At the HSE06 on r²SCAN+rVV10 geometries level, zinc blende GaN with La on 25% of the cation sites (stress-free, one quasi-random Ga36La12N48 cell) (remark: not checked against measurements; sensitive to the k-mesh or electronic state) shows an energy relative to the wurtzite phase of 78.9 meV per formula unit. At the HSE06 on r²SCAN+rVV10 geometries level, rock salt GaN with Y on 50% of the cation sites (stress-free, one quasi-random Ga24Y24N48 cell) (remark: the same calculation in r2SCAN+rVV10 missed its lab check) shows an energy relative to the wurtzite phase of 279.4 meV per formula unit. According to LDA, zinc blende GaN with As on 8.33% of the anion sites (stress-free, Ga48N44As4 cell) (remark: not checked against measurements) has an energy relative to the wurtzite phase of 6.2 meV per formula unit. According to GGA-PBEsol, zincblende AlN with 8.33% Er cation substitution (stress-free, one quasi-random Al44Er4N48 cell) (remark: not checked against measurements) has an energy relative to the wurtzite phase of 55.4 meV per formula unit. At the HSE06 on r²SCAN+rVV10 geometries level, zinc-blende-type AlN alloyed with Ca and Hf at cation fractions of 25% and 25%, respectively (stress-free, one quasi-random Al24Ca12Hf12N48 cell) (remark: not checked against measurements) shows an energy relative to the wurtzite phase of 145.0 meV per formula unit. According to LDA, rs-GaN with 12.5% Ge and 4.17% charge-compensating vacancies on the cation sites (stress-free, one quasi-random Ga40Ge6N48 cell) (remark: the same calculation in r2SCAN+rVV10 missed its lab check) has an energy relative to the wurtzite phase of 742.4 meV per formula unit. According to HSE06 on r²SCAN+rVV10 geometries, zincblende Al0.83Sc0.17N with 2.08% Gd cation substitution (stress-free, one quasi-random Al39Sc8GdN48 cell) (remark: not checked against measurements) has an energy relative to the wurtzite phase of 79.7 meV per formula unit. According to HSE06 on r²SCAN+rVV10 geometries, NaCl-type AlN with 25% Mg and 25% Zr substitution on the cation sublattice (stress-free, one quasi-random Al24Mg12Zr12N48 cell) (remark: the same calculation in r2SCAN+rVV10 missed its lab check) has an energy relative to the wurtzite phase of 53.7 meV per formula unit. At the r²SCAN level, B-doped rocksalt AlN with 8.33% of the cation sites substituted (stress-free, one quasi-random Al44B4N48 cell) (remark: the same calculation in r2SCAN+rVV10 missed its lab check) shows an energy relative to the wurtzite phase of 407.0 meV per formula unit. According to r²SCAN+rVV10, rock salt ZnO with Sr on 8.33% of the cation sites (stress-free, one quasi-random Zn44Sr4O48 cell) (remark: this method missed its lab check) has an energy relative to the wurtzite phase of 150.5 meV per formula unit. According to HSE06 on r²SCAN+rVV10 geometries, Cr-doped layered hexagonal AlN (41.7% of cation sites, layers held flat) (stress-free, one quasi-random Al28Cr20N48 cell) (remark: not checked against measurements; a structure wasn't relaxed in its final electronic state; an electronic state is unsure; a structure has almost no gap, so the k-mesh may be too coarse; sensitive to the k-mesh or electronic state) has an energy relative to the wurtzite phase of -37.8 meV per formula unit. At the GGA-PBEsol level, zincblende AlN with 8.33% In cation substitution (stress-free, one quasi-random Al44In4N48 cell) (remark: not checked against measurements) shows an energy relative to the wurtzite phase of 36.2 meV per formula unit. According to r²SCAN+rVV10, Ga-doped rocksalt Al0.67Sc0.33N with 16.7% of the cation sites substituted (stress-free, one quasi-random Al24Sc16Ga8N48 cell) (remark: this method missed its lab check) has an energy relative to the wurtzite phase of 175.6 meV per formula unit. According to GGA-PBEsol, cubic (B1) Al0.67Sc0.33N with 2.08% cation-site Be and 2.08% anion-site O substitution (stress-free, one quasi-random Al31Sc16BeN47O cell) (remark: the same calculation in r2SCAN+rVV10 missed its lab check) has an energy relative to the wurtzite phase of 34.2 meV per formula unit. At the r²SCAN+rVV10 level, zinc-blende Al0.83Sc0.17N with charge-compensating vacancies on 4.17% of the cation sublattice and 4.17% of the N sublattice (stress-free, one quasi-random Al38Sc8N46 cell) (remark: not checked against measurements) shows an energy relative to the wurtzite phase of 71.0 meV per formula unit. At the LDA level, zincblende GaN with 16.7% Sc cation substitution (stress-free, one quasi-random Ga40Sc8N48 cell) (remark: not checked against measurements) shows an energy relative to the wurtzite phase of 24.3 meV per formula unit.